[r²SCAN+rVV10 on rescaled rev-vdW-DF2 geometries] substitutional F at the Ti site 5.1 Å below the Si/Ti-terminated TiSi(210) surface, axes b < c < a, F relaxes off the site (remark: the same calculation in rev-vdW-DF2 missed its lab check on pure metals): substitution energy (F taken from gaseous HF minus ½ H2, Ti returned to solid Ti) = 4.13 eV
[optB88-vdW//rev-vdW-DF2] the reaction O3* → O2* + O* on Ir(211) (remark: not checked against measurements; a stray imaginary mode, so a lower structure may lie near): reaction energy (each species adsorbed separately) = -2.95 eV